Computed values

1. Pd3Zn5 in Cmmm: DFT-r2SCAN mean Bader charge (Pd) -0.55 e, mean Bader charge (Zn) 0.33 e
2. monoclinic Pb2UTeO8 in P21/c: DFT-HSE06 calculated band gap 3.5 eV
3. orthorhombic KNa2MgH5 in Immm: DFT-r2SCAN mean Bader charge (K) 0.79 e, mean Bader charge (Na) 0.84 e, mean Bader charge (Mg) 1.65 e, mean Bader charge (H) -0.83 e
4. orthorhombic KTl2NbO4 in Pmn21: r2SCAN+rVV10 mean Bader basin volume (K) 20.2 Å³, mean Bader basin volume (Tl) 34.2 Å³, mean Bader basin volume (Nb) 12.0 Å³, mean Bader basin volume (O) 17.9 Å³
5. orthorhombic Au2Sn in Pnma: DFT-r2SCAN states at the Fermi level 0.33 per eV per atom
6. monoclinic KSbCl4 in C2/c: r2SCAN+rVV10 mean electron effective mass 1.80 electron masses
7. Cs2Ba2NpO6 in C2/m: r2SCAN+U electrons per atom (filled shells, Np 5f) 3.6, band centre from the valence band top (filled shells, Np 5f) -1.03 eV, electrons per atom (filled shells, O 2p) 5.0, band centre from the valence band top (filled shells, O 2p) -1.49 eV
8. triclinic Pd4Cu5Si in P-1: DFT-r2SCAN mean interband ε2 from 800 to 2500 nm 38
9. monoclinic Cs3SmTb2Te6 in C2/m: r2SCAN+rVV10 formation energy -1.7 eV per atom
10. tetragonal TaGeAs in P4/nmm: DFT-r2SCAN unscreened plasma energy of free electrons 2.72 eV, least unscreened plasma energy over polarisations 2.15 eV, lowest plasmon 19.94 eV, sunlight absorbed by an opaque piece 52 %, daylight through a 10 nm film 22 %, width of hyperbolic range 0.00 eV
11. B6C in R-3m: DFT-r2SCAN states at the Fermi level per eV per atom of its element (B 2p) 0.083, states at the Fermi level per eV per atom of its element (C 2p) 0.066
12. YCuGe in P63/mmc: DFT-r2SCAN volume 19 Å³ per atom
13. orthorhombic K5V3F14 in Cccm: r2SCAN+U net magnetic moment 0.0 μB per atom [expt.: K5V3F14 (chiolite type, P4/mnc): saturation moment per atom = 0.0977 μB]
14. Hf2Al6Ge in C2/m: DFT-r2SCAN resistivity times mean free path along worst axis 20.0 ×10⁻¹⁶ Ω m²
15. tetragonal Ir4InSn6 in I-42m: DFT-r2SCAN mean interband ε2 from 800 to 2500 nm 20
16. rhombohedral K4SnCl6 in R-3c: r2SCAN+rVV10 nearest neighbours (Sn–Cl) 2.81 Å, nearest neighbours (K–Cl) 3.11 Å